formula; system; method; remark; ⁷¹Ga quadrupole coupling constant (C_Q) [MHz]
a-In–Ga–Zn–O with cation ratio In:Ga:Zn = 2:1:1; "Ga atom (bonded to 4 O; 2.75 Å from the defect) at interstitial H (charge -1; as a hydroxyl; nearest metals Zn at 2.5 Å, Ga at 2.8 Å, In at 2.8 Å, In at 3.0 Å and In at 3.0 Å)"; HSE06 on r2SCAN geometries; "such values missed their lab check; a learned potential made the glass; it may ionize in a larger cell; metals trap two of the electrons, and in HSE06 such forms are almost never as stable as charge +1"; -19.4